Simulation summary

We ran r²SCAN+rVV10 on ScSb3O6 (space group P21) and found that its total magnetic moment per atom is 0.00 μ_B/atom.
We ran r2SCAN on Sc3Zr3TaN8 (space group C2/m) and found that its total magnetic moment per atom is 0.00 μ_B/atom.
When ErCoGe (space group P-62m) is calculated with r2SCAN (remark: 4f moments left out; the magnetic order is undecided), the total magnetic moment per atom is 0.00 μ_B/atom.
We ran r²SCAN+rVV10 on Cs2CdSiO4 (space group C2221) and found that its total magnetic moment per atom is 0.00 μ_B/atom.